- monoclinic Mn3O4 (manganese(II,III) oxide) (space group C2/m): r2SCAN+U hole effective mass at 7° from the c axis 2.0 m_0, mh* (∥ b) 4.0 m_0, hole effective mass at 7° from the normal to the bc plane 4.8 m_0
- Sc5Pd4Zn (space group P4/mmm): r2SCAN distance between the nearest scandium and palladium atoms 2.84 angstrom, distance between the nearest scandium and zinc atoms 2.88 angstrom
- tetragonal ZrNi5Al4 (space group P4/mmm): r2SCAN ⟨q_Bader⟩(Zr) 1.21 e, ⟨q_Bader⟩(Ni) -1.72 e, ⟨q_Bader⟩(Al) 1.85 e
- monoclinic Sn4AsTe2Se (space group P2/m): r2SCAN+rVV10 cell volume per atom 28.0 A^3/atom
- tetragonal Au6SnSb (space group I4/mmm): r2SCAN D(EF) 0.19 per eV per atom
- monoclinic Cu2CdSiSe2S2 (space group C2): r2SCAN shifted to the HSE06 gap static refractive index n(0) 2.62, ε∞ 6.85, refractive index at a wavelength of 589 nm 2.89, long-wavelength birefringence 0.054, birefringence Δn at 589 nm 0.105, absorption threshold for vertical transitions at α = 1 μm⁻¹ 1.94 eV
- tetragonal La2NiPdC (space group P4/mmm): r2SCAN (remark: metallic, and in good metals electrons carry most of the heat) Pugh's ductility index (B/G) 2.63, P-wave velocity VP 4.47 km/s, transverse sound velocity 2.24 km/s, Debye velocity 2.52 km/s, Debye temperature 274 K, κ_min 0.66 W m-1 K-1
- rhombohedral BaMgAg4In2 (space group R-3m): r2SCAN product of resistivity and electron mean free path along the least favourable axis 34.7 ×10⁻¹⁶ Ω m²